Computed values

Compound & Symmetry & System & Method & Density of states within about 0.4 eV of the Fermi energy [states/eV per atom] \\
\hline
Cu$_{2}$GeS$_{2}$Se & Imm2, #44 & - & r2SCAN & 0.083 \\
InBi4Te7 & P-3m1 & W substituting for Bi (site 1 of 2), 8.33% W & r²SCAN-L & 0.187 \\